With DFT (PBEsol), we obtain for a (110) slab of B2 ZrRu (t_film = 4.6 Å) a DOS within ~0.2 eV of EF of 0.690 states/eV per atom.

Calculations on a (001) slab of ε-FeSi-type NiSi (t_film = 4.5 Å) with DFT (PBEsol) yield a DOS within ~0.2 eV of EF of 0.414 states/eV per atom.

Calculations on alpha-Zr in P63/mmc with RPBE yield a DOS within ~0.2 eV of EF of 1.015 states/eV per atom.

Calculations on Ga in Cmce with DFT (PBEsol) yield a DOS within ~0.2 eV of EF of 0.206 states/eV per atom.